DFT results

AuSn4, film with its surfaces parallel to the (010) planes, about 12 Å thick, with Ge for the outermost Sn by DFT-PBEsol => workfunction 4.3 eV
ordered In0.75Ga0.25Te(11-20) slab (R-3m), 8.6 Å film by HISS => workfunction 4.8 eV
AgSnMnTe3, (001) film, about 9 Å thick (on the ordered crystal's own axes), with Se for the outermost Te by DFT-PBEsol => workfunction 4.9 eV
Mg2Sc2Zr, film with its surfaces parallel to the (001) planes, about 11 Å thick (on the ordered crystal's own axes), with Ag for the outermost Mg by DFT-PBEsol => workfunction 4.1 eV
CaYPt2(110) slab (Fm-3m), 9.7 Å film by DFT-HSE06 => workfunction 3.1 eV
Ru3Pt2Ni(010) slab (Cm), 5.4 Å film by DFT-r2SCAN (remark: doubtful) => workfunction 4.7 eV
Ga (gallium) (Cmcm), (010) facet, 12.0 Å film by r2SCAN+D3(BJ) => workfunction 4.5 eV; vs experiment: Ga (Cmce): work function 4.11 eV (photoelectric threshold)
URuB4(010) slab (Cmmm), 9.3 Å film by DFT-r2SCAN => workfunction 3.1 eV